DFT results

Within DFT (r2SCAN), the neutral Ni vacancy in a sheet of IrNi3Se8 (iridium nickel selenide) (calculated in a cell of 36 atoms) is found to have an E_vac − EF of 5.29 eV.

Within optPBE-vdW, a slab model of the (110) surface of WTiO4 (tungsten titanium oxide) (~7 Å slab cut parallel to {100} of the tetragonal parent structure, with Te occupying the outermost O sites) is found to have an E_vac − EF of 4.71 eV.

Within GAM, the (110) surface of SrYO [C2/m] (7.8 Å film) is found to have an E_vac − EF of 2.59 eV.

Within DFT-PBEsol, a (10-10)-oriented surface of Yb-Fe compound YbFe2 [P6_3/mmc] (t_film = 8.6 Å) is found to have an E_vac − EF of 2.98 eV.

The (101) surface of BaScAs [P4/nmm] (7.9 Å film) was studied in optB88-vdW, where its E_vac − EF equals 2.50 eV.

A slab model of the (110) surface of Y-Zn-In compound Y2ZnIn (approximately 8 Å thick, with Al on the outermost In sites) was studied in hybrid DFT (HSE06), where its E_vac − EF equals 3.70 eV.

Within rev-vdW-DF2, a (11-20)-oriented surface of Pd-Au-Sn compound Pd3AuSn6 [R-3m] (t_film = 6.6 Å) is found to have an E_vac − EF of 4.49 eV.

Within DFT (r2SCAN), a (100)-oriented surface of Sr4Bi2O (strontium bismuth oxide) [I4mm] (t_film = 12.4 Å) is found to have an E_vac − EF of 2.96 eV.

The (100) surface of PtNi8 [I4/mmm] (11.2 Å film) was studied in HSEsol (remark: doubtful: the cells may be in different spin or electronic states, so their differences needn't come from the stated change), where its E_vac − EF equals 4.22 eV.

Within hybrid DFT (HSE06), the (010) surface of Sr3Al2Ge2 [Immm] (9.6 Å film) is found to have an E_vac − EF of 3.25 eV.

A (110)-oriented surface of Mn-Co-Al compound MnCo2Al [Fm-3m] (t_film = 4.0 Å) was studied in BEEF-vdW, where its E_vac − EF equals 4.84 eV.

Within r2SCAN+rVV10, a (010)-oriented surface of Ta-Nb-Ni-Al compound TaNbNi2Al4 [Cm] (t_film = 3.8 Å) is found to have an E_vac − EF of 4.29 eV.